Calculated properties

Task: estimate the DFT-PBEsol result for ordered PbHf₀.₅Zr₀.₅O₃ (P4/mmm, #123).
Answer: formation enthalpy -2.6 eV/atom

Q: What does hybrid DFT (HSE06) give for a sheet of ZrSnS4?
A: The computed VBM–CBM gap is 1.2 eV.

Task: estimate the DFT-PBE result for ordered Si₀.₅Ge₀.₂₅Sn₀.₂₅ (P3m1, #156).
Answer: volume 25 Å³ per atom

Task: estimate the PBE+D3(BJ) result for SnSSe (P3m1) (+2.4% uniaxial strain along [1-100]).
Answer: mean strain normal to the load axis -0.752 %